DFT results

When Al2AsP (R3m, #160) is calculated with mBJ, the me* is 0.37 m₀.